First-principles data

Compound & Space group & System & Functional & Remark & Result \\
\hline
cubic yttrium oxide & Ia$\bar{3}$ & germanium-for-yttrium substitution, charge 0, spin 1/2, on the Y site with 6 O at a mean 2.28 Å, about C3 symmetry, nucleus: O with 3 Y at 2.17 to 2.23 Å, 2.62 Å from the atom with the most spin, mean of 3 alike & r2SCAN on HSE06 geometries & this charge is never the stable one & quadrupole coupling eQVzz/h of ¹⁷O -1.98 MHz; net spin on the atom (in its Voronoi cell) 0.067 electrons \\
monoclinic zirconia & - & complex formed by a calcium-for-zirconium substitution and an oxygen monovacancy, charge -1, spin 1/2, on the O site with 3 Zr at a mean 2.09 Å, about C1 symmetry, nucleus: O with 2 Zr at 1.99 to 2.03 Å and 1 Ca at 2.29 Å, 3.68 Å from the atom with the most spin & r2SCAN on HSE06 geometries & - & quadrupole coupling eQVzz/h of ¹⁷O 1.41 MHz; net spin on the atom (in its Voronoi cell) 0.022 electrons \\
monoclinic hafnium oxide & - & complex formed by a tungsten-for-hafnium substitution and a native oxygen interstitial, charge -1, spin 1/2, about C1 symmetry, nucleus: O with 1 W at 2.05 Å, 2 Hf at 2.06 to 2.09 Å and 1 O at 2.33 Å, 2.05 Å from the atom with the most spin & DD-PBE0 on HSE06 geometries & the sign means little, as η is near 1 & quadrupole coupling eQVzz/h of ¹⁷O 3.68 MHz \\
rutile tin dioxide & P4$_{2}$/mnm & complex formed by a niobium-for-tin substitution and a tin monovacancy, charge -2, spin 1/2, about C1 symmetry, nucleus: O with 3 Sn at 2.07 to 2.08 Å, 2.62 Å from the atom with the most spin & r2SCAN on HSE06 geometries & - & quadrupole coupling eQVzz/h of ¹⁷O 5.20 MHz; net spin on the atom (in its Voronoi cell) 0.087 electrons \\
low quartz (silica) & - & complex formed by a boron-for-silicon substitution and a sulfur-for-oxygen substitution, charge 0, spin 1/2, about C1 symmetry, nucleus: O with 2 Si at 1.61 to 1.62 Å, 2.93 Å from the atom with the most spin & r2SCAN on HSE06 geometries & - & quadrupole coupling eQVzz/h of ¹⁷O -4.72 MHz; net spin on the atom (in its Voronoi cell) 0.034 electrons \\
ordered Hf$_{0.5}$Zr$_{0.5}$O$_{2}$ & Pc & cobalt-for-hafnium substitution, polar orthorhombic phase, Hf and Zr in alternate (001) planes, charge +1, spin 1, about C1 symmetry, nucleus: O with 1 Co at 1.89 Å, 1 Zr at 2.48 Å and 1 Hf at 2.55 Å, 1.89 Å from the atom with the most spin & r2SCAN on HSE06 geometries & a lower, rearranged state exists; the ground state is unsure & quadrupole coupling eQVzz/h of ¹⁷O -10.3 MHz; net spin on the atom (in its Voronoi cell) 0.801 electrons \\
hexagonal lanthanum oxide & - & complex formed by a nitrogen-for-oxygen substitution and a nitrogen-for-oxygen substitution, charge +2, spin 1, on the O site with 6 La at a mean 2.73 Å and the O site with 4 La at a mean 2.39 Å, about Cs symmetry, nucleus: O with 4 La at 2.36 to 2.42 Å, 3.15 Å from the atom with the most spin, mean of 2 alike & r2SCAN on HSE06 geometries & the sign means little, as η is near 1 & quadrupole coupling eQVzz/h of ¹⁷O 0.45 MHz \\
zircon-type hafnium silicate & - & iron-for-hafnium substitution, charge +1, spin 7/2, about C1 symmetry, nucleus: O with 1 Si at 1.63 Å, 1 Fe at 1.98 Å and 1 Hf at 2.26 Å, 1.98 Å from the atom with the most spin & r2SCAN on HSE06 geometries & - & quadrupole coupling eQVzz/h of ¹⁷O -3.34 MHz; net spin on the atom (in its Voronoi cell) 0.120 electrons \\
argutite (germanium dioxide) & - & rhodium-for-germanium substitution, charge +1, spin 1, about D2h symmetry, nucleus: O with 2 Ge at 1.89 to 1.95 Å and 1 Rh at 1.91 Å, 1.91 Å from the atom with the most spin, mean of 4 alike & r2SCAN on HSE06 geometries & - & quadrupole coupling eQVzz/h of ¹⁷O 5.25 MHz; net spin on the atom (in its Voronoi cell) 0.157 electrons \\
periclase (magnesium oxide) & - & complex formed by a fluorine-for-oxygen substitution and a hydrogen interstitial, charge +1, spin 1/2, about C3v symmetry, nucleus: O with 1 H at 1.92 Å and 6 Mg at 2.08 to 2.16 Å, 1.92 Å from the atom with the most spin, mean of 3 alike & r2SCAN on HSE06 geometries & this charge is never the stable one & quadrupole coupling eQVzz/h of ¹⁷O -1.06 MHz; net spin on the atom (in its Voronoi cell) 0.134 electrons \\
alpha-alumina & R$\bar{3}$c & complex formed by a gallium-for-aluminum substitution and a copper interstitial, charge +3, spin 1, about C1 symmetry, nucleus: O with 4 Al at 1.91 to 2.12 Å and 1 Cu at 1.92 Å, 1.92 Å from the atom with the most spin, the higher in isotropic coupling's size of 2 such & r2SCAN on HSE06 geometries & - & quadrupole coupling eQVzz/h of ¹⁷O -3.43 MHz; net spin on the atom (in its Voronoi cell) 0.162 electrons \\
zircon (ZrSiO$_{4}$) & - & yttrium-for-zirconium substitution, charge +1, spin 1, about C1 symmetry, nucleus: O with 1 Si at 1.60 Å, 1 Zr at 2.17 Å and 1 Y at 2.34 Å, 3.15 Å from the atom with the most spin & r2SCAN on HSE06 geometries & - & quadrupole coupling eQVzz/h of ¹⁷O 3.42 MHz; net spin on the atom (in its Voronoi cell) 0.082 electrons \\
beta-gallium oxide & - & selenium-for-oxygen substitution, charge +3, spin 1/2, on the O site with 3 Ga at a mean 1.91 Å, about C1 symmetry, nucleus: O with 3 Ga at 1.81 to 1.94 Å, 2.98 Å from the atom with the most spin & r2SCAN on HSE06 geometries & this charge is never the stable one & quadrupole coupling eQVzz/h of ¹⁷O 6.23 MHz; net spin on the atom (in its Voronoi cell) 0.041 electrons \\
4H-silicon carbide & P6$_{3}$mc & complex formed by an aluminum-for-silicon substitution and an oxygen-for-carbon substitution, 4H polytype, charge 0, spin 1/2, on the hexagonal site of C and the quasi-cubic site of Si, about C1 symmetry, nucleus: O with 2 Si at 1.77 to 1.78 Å and 1 Al at 1.94 Å, part of the defect, 2.58 Å from the atom with the most spin & r2SCAN on HSE06 geometries & - & quadrupole coupling eQVzz/h of ¹⁷O 4.74 MHz; net spin on the atom (in its Voronoi cell) 0.104 electrons \\
rutile TiO2 & P42/mnm & Co on Ti's site, charge 0, spin 1/2, about C1 symmetry, nucleus: O with 3 Ti at 1.94 to 1.96 Å, 4.05 Å from the atom with the most spin & r2SCAN on HSE06 geometries & a lower, rearranged state exists & quadrupole coupling eQVzz/h of ¹⁷O 1.40 MHz; net spin on the atom (in its Voronoi cell) 0.005 electrons \\